First-principles data

DFT-PBEsol predicts that orthorhombic In2Ga2AlSb5 in No. 44 has an elastic Debye temperature of 230.9 K.
DFT (LDA) predicts that MgTaZn2 in Fm-3m has a volume of 15.3 Å³ per atom.
TASK predicts that CaCo2O6 in P-31m (on the lattice of CaIr2O6) has a calculated band gap of 0.00 eV.
PET-OMat-S+D3(BJ) (machine-learned potential) gives rhombohedral ZnIn2SnO6 in No. 148 an elastic constant C44 of 49.71 GPa, a Poisson's ratio (Hill average) of 0.311, a longitudinal speed of sound in a polycrystal of 5.599 km/s, a transverse speed of sound in a polycrystal of 2.934 km/s and an elastic Debye temperature of 419.6 K.
r²SCAN+SOC predicts that monoclinic CsNa2SbSeS3 in No. 8 has a formation energy of -1.01 eV per atom.
DFT-HSE06 predicts that Be3Cd3Se2Te4 in P3m1 has a calculated smallest direct gap of 1.164 eV.
r²SCAN+SOC predicts that vacancy-ordered double perovskite Cs2RuBr6 has a magnetic moment of 0.22 μB per atom.
DFT-HSE06 gives hexagonal SrAuAg in No. 187 a calculated band gap of 0.00 eV.
DFT-PBEsol predicts that tetragonal LaV2Si2C in No. 123 has a lowest optical phonon at the zone centre (negative if imaginary) of 160.3 cm⁻¹, a resistivity from phonons at 300 K (in the basal plane) of 27.03 μΩ cm, a resistivity from phonons at 300 K (along c) of 52.52 μΩ cm, an electron-phonon coupling constant λ of 0.263 and an electrons' mean free path at 300 K of 6.202 nm.
DFT-PBEsol gives BiInO2S in P4mm (remark: without LO-TO splitting) a highest zone-center phonon of 522 cm⁻¹.
LDA (VWN) gives CaCuAl in I4/mmm a density of states within about 0.2 eV of the Fermi level of 0.369 states/eV per atom.
r²SCAN+D4 gives monoclinic Zn3PI3 in No. 6 a volume of 29.5 Å³ per atom.
HSE03 predicts that rhombohedral TiTa3V2N6 in No. 155 has a calculated band gap of 0.00 eV.
SevenNet-0 (machine-learned potential) predicts that rhombohedral SrZnO2 in No. 166 (-1.2% biaxial strain parallel to (0001)) has an energy relative to the unstrained cell of 1.371 meV/atom and a mean in-plane stress, positive in tension of -0.943 GPa.
DFT-PBEsol predicts that tetragonal NbZr2CN2 in No. 107 has a calculated band gap of 0.00 eV.
SevenNet-l3i5 (machine-learned potential) predicts that trigonal TiWVC3 in No. 156 has a formation energy of -0.46 eV per atom.